Calculated properties

| Formula | Symmetry | System | Method | Remark | Result |
|---|---|---|---|---|---|
| amorphous Al2O3 slab with an areal density of 7.2 OH per nm² | - | etch step *Al + *OH + HBr(g) → *Al-Br + H2O(g) (HBr turning OH into H2O), in-plane supercell area: 1.11 nm2 | HSE06-D3(BJ)//r2SCAN+rVV10 | not checked against measurements; a better way to the gas may need less; one patch of a glass that a learned potential made; other bonds change too; the surface is metastable, as it has a lower form | desorption energy of the volatile product 0.45 eV |
| gas-phase DEA channel SiH2=NH + e⁻ → SiHNH⁻ + H | - | parent molecule: silanimine | PBE0-D3(BJ)//ωB97X-D3(BJ) | not checked against measurements | 0 K thermochemical threshold energy 1.67 eV |
| pair of neutral Cl and Kr atoms in vacuum | - | lowest electronic state found, classical scattering, repulsive part of the potential, vs. center-of-mass energy | scalar-relativistic r2SCAN | not checked against measurements | momentum-transfer cross section at 100 eV 4.10 Å²; momentum-transfer cross section at 300 eV 2.39 Å²; momentum-transfer cross section at 1000 eV 1.14 Å²; momentum-transfer cross section at 3000 eV 0.543 Å² |
| amorphous InGaZnO4 of low density (4.75 g/cm³) | - | H atom (neighbours Zn at 1.63 Å (which has 2 O), In at 1.97 Å (5 O); nearest O at 2.86 and 2.88 Å) at an O vacancy holding one H (charge 0; as H on metal; the missing O was bonded to 2 In and 1 Zn; nearest metals Zn at 1.7 Å, In at 2.3 Å, In at 2.4 Å, Ga at 3.2 Å and Ga at 3.7 Å) | LAK on r2SCAN geometries | not checked against measurements; a learned potential made the glass; this form is never the stable one in HSE06 | Fermi contact term of the ¹H hyperfine interaction 92 MHz; weakest principal hyperfine coupling to the hydrogen-1 nucleus 87.0 MHz; A_mid(¹H) (hyperfine principal value of intermediate magnitude) 88.0 MHz; largest-magnitude principal value of the ¹H hyperfine tensor 100 MHz |
| splitting of chemisorbed MoBr2 into adsorbed MoBr and a bromine adatom on Si-terminated MoSi2(112) with the tetragonal structure | - | - | rev-vdW-DF2 | - | TS Mo···Br distance (bond cleavage) 3.16 Å; magnitude of the TS imaginary frequency with the slab atoms held fixed 45 1/cm; q_Bader(ads) at the TS -0.69 e; zero-point energy correction to the forward activation energy -0.01 eV |
| gas-phase reaction WCl5 + Si(OH)(OSiH3)3 → W(OH)Cl4 + SiCl(OSiH3)3 | - | second reactant: a molecular model of a lone silanol; surface modeled: silica | PW6B95-D3(BJ)//ωB97X-D3(BJ) | not checked against measurements; strong spin-orbit coupling is left out | enthalpy of reaction at 298 K 3.4 kJ mol⁻¹ |
| 4H-SiC | P63mc | Nb on Si's site, on the quasi-cubic site of Si, net spin 1 μB at charge 0 and 2 μB at charge -1 | DD-r2SCAN | - | configuration coordinate displacement ΔQ for the 0/-1 transition 1.29 amu^½ Å; largest shift in atomic position between the relaxed 0 and -1 charge states 0.12 Å |
| free-standing monolayer 2H-WS2 | - | - | rev-vdW-DF2 | such values missed their lab check | VBM w.r.t. vacuum -5.93 eV |